bixbyite In2O3 (Ia-3), Os on In's site, charge +3, spin 1, on the In site with 6 O at a mean 2.19 Å, about C2 symmetry, nucleus: In with 6 O at 2.08 to 2.43 Å, 3.43 Å from the atom with the most spin, mean of 2 alike
functional: r²SCAN on HSE06 geometries
remark: the sign means little, as η is near 1
indium-115 quadrupole coupling constant eQV_zz/h: -61.8 MHz